Within r2SCAN+D4, ordered BSe₀.₅S₀.₅ in C2/m is found to have a net magnetic moment of 0.00 μB per atom.
La3V2N6 in I4/mmm was studied in r2SCAN, where its net magnetic moment equals 0.00 μB per atom.
Within r2SCAN, chalcopyrite MgSiP2 in I-42d is found to have a net magnetic moment of 0.00 μB per atom.
RbSbO2 in C2/c was studied in r2SCAN+rVV10, where its net magnetic moment equals 0.00 μB per atom.
Within r2SCAN+rVV10, Cu2 Hf1 I6 in C2 is found to have a net magnetic moment of 0.00 μB per atom.
Cs2 S1 in R3̄m was studied in rev-vdW-DF2, where its net magnetic moment equals 0.00 μB per atom.
Within r2SCAN, B4 Ir4 La1 in P4₂/n is found to have a net magnetic moment of 0.00 μB per atom.
Sr(OH)I in Pnma was studied in r2SCAN+rVV10, where its net magnetic moment equals 0.00 μB per atom.
Within r2SCAN+rVV10, Ba1 F4 La2 O2 in P4/nmm is found to have a net magnetic moment of 0.00 μB per atom.
Within r2SCAN+rVV10, I6 Te1 Tl2 in P2₁/c is found to have a net magnetic moment of 0.00 μB per atom.
Within r2SCAN, Cu1 Ga1 Mg1 in Cmcm is found to have a net magnetic moment of 0.00 μB per atom.
Within r2SCAN, B2 Ir3 Zn2 in P4̄m2 is found to have a net magnetic moment of 0.00 μB per atom.
Within r2SCAN, CaB2C2 in I4/mcm is found to have a net magnetic moment of 0.00 μB per atom.
Within r2SCAN+rVV10, Bi1 F1 S1 in P2₁/m is found to have a net magnetic moment of 0.00 μB per atom.
Ba1 Bi2 in Cmcm was studied in r2SCAN+rVV10, where its net magnetic moment equals 0.00 μB per atom.
F3 In1 Sn1 in P1̄ was studied in optB86b-vdW, where its net magnetic moment equals 0.00 μB per atom.
Ir4 Ni3 Os1 in P4̄m2 was studied in r2SCAN, where its net magnetic moment equals 0.25 μB per atom.
Within r2SCAN, In1 Ni6 Sb1 in I4/mmm is found to have a net magnetic moment of 0.12 μB per atom.
Within r2SCAN+D4, NaCl-type CuI is found to have a net magnetic moment of 0.00 μB per atom.
Within r2SCAN, Bi1 F4 Rb1 in P4/mmm is found to have a net magnetic moment of 0.00 μB per atom.
Within r2SCAN, Ir3ZnB2 in I-4m2 is found to have a net magnetic moment of 0.00 μB per atom.
Sc3AlO6 in R-3 was studied in r2SCAN, where its net magnetic moment equals 0.00 μB per atom.
ScIr6P4 in P-6 was studied in r2SCAN, where its net magnetic moment equals 0.00 μB per atom.
Cd1 O4 Se1 in I4₁/a was studied in r2SCAN, where its net magnetic moment equals 0.00 μB per atom.
BaMo3P3 in P63/m was studied in PBE, where its net magnetic moment equals 0.00 μB per atom.
Ca1 Li1 in Pm3̄m was studied in r2SCAN, where its net magnetic moment equals 0.00 μB per atom.
Within r2SCAN, O3 Pb1 Si1 in Pnma is found to have a net magnetic moment of 0.00 μB per atom.
Within r2SCAN, Pd2 Sb1 Sm3 Y2 in I4̄2m (remark: 4f moments left out) is found to have a net magnetic moment of 0.00 μB per atom.
ScRh3V4O16 in C2/m was studied in LDA, where its net magnetic moment equals 0.00 μB per atom.
LiSr2Cu3Se4 in Pmn21 was studied in r2SCAN+rVV10, where its net magnetic moment equals 0.00 μB per atom.
Within r2SCAN, B3 Ni4 in Pnma is found to have a net magnetic moment of 0.00 μB per atom.
Within r2SCAN, CsCl-type TiOs is found to have a net magnetic moment of 0.00 μB per atom.